First-principles data

Task: estimate the r2SCAN result for brittle cleavage along a (110) sheet of S solutes occupying Mo lattice sites in Mo [No. 229] (3.56 S atoms/nm² (1 per 4 primitive surface cells), charge-neutral supercell, cleaved between atomic layers 2.23 Å apart) (remark: not checked against measurements).
Answer: rigid ΔW_sep per S atom (doped minus pure crystal) -2.26 eV, peak tensile stress in unrelaxed cleavage 30.6 GPa and relative shift of the maximum traction from the pure-crystal value -22.8 %